MgSnSb₂(110) slab (space group I4̄2d), thickness t = 4.6 Å
functional: HISS
electron affinity: 4.2 eV

MgCd₃SSe₃(010) slab (space group Cm), thickness t = 10.6 Å
functional: GGA-PBEsol
electron affinity: 4.2 eV